DFT results

Q: What does an independent-particle absorption spectrum (r2SCAN, shifted to HSE06's gap) give for HfSi2PoO8 (I-4m2) (gap: HSE06, wavelength: 589, thickness: 500)?
A: The computed height of the onset of absorption above the band gap is 0.02 eV, the spread of the onset of absorption between polarisations is 0.47 eV, the absorption coefficient at 589 nm is 0.00 per μm, the limiting solar efficiency of a film 500 nm thick is 0.0 %, the refractive index at 589 nm is 2.04 and the birefringence at 589 nm is 0.052.

Task: estimate the an independent-particle absorption spectrum (r2SCAN, shifted to HSE06's gap) result for NaLiMg2Cl6 (C2/m) (gap: HSE06, wavelength: 589, thickness: 500).
Answer: computed height of the onset of absorption above the band gap 0.02 eV, refractive index at 589 nm 1.68 and birefringence at 589 nm 0.015

Q: What does an independent-particle absorption spectrum (r2SCAN, shifted to HSE06's gap) give for YAlO3 (yttrium orthoaluminate) (R-3c) (gap: HSE06, wavelength: 589, thickness: 500)?
A: The computed height of the onset of absorption above the band gap is 0.45 eV, the refractive index at 589 nm is 1.95 and the birefringence at 589 nm is 0.046.
As measured, YAlO3 (Pnma) has a refractive index of 1.95 (single crystal, at 370 nm, Ce-activated) and a size of the birefringence of 0.017 (single crystal, at 589 nm).

Task: estimate the an independent-particle absorption spectrum (r2SCAN, shifted to HSE06's gap) result for NaBiO3 (sodium bismuthate) (Cmcm) (gap: HSE06, wavelength: 589, thickness: 500).
Answer: computed height of the onset of absorption above the band gap 0.25 eV, refractive index at 589 nm 2.41 and birefringence at 589 nm 0.248

Q: What does an independent-particle absorption spectrum (r2SCAN, shifted to HSE06's gap) give for TlZnF3 (Pm-3m) (gap: HSE06, wavelength: 589, thickness: 500)?
A: The computed height of the onset of absorption above the band gap is 0.16 eV, the refractive index at 589 nm is 1.86 and the birefringence at 589 nm is 0.000.

Task: estimate the an independent-particle absorption spectrum (r2SCAN, shifted to HSE06's gap) result for Li4Re4O7SF16 (Pm) (gap: HSE06, wavelength: 589, thickness: 500).
Answer: computed height of the onset of absorption above the band gap 0.19 eV, refractive index at 589 nm 1.97 and birefringence at 589 nm 0.227